## La8Sb2Te4SeS in C2/m
HSE06 results
remark: doubtful: it includes the strain energy of another functional's geometry
E_f: -1.86 eV/atom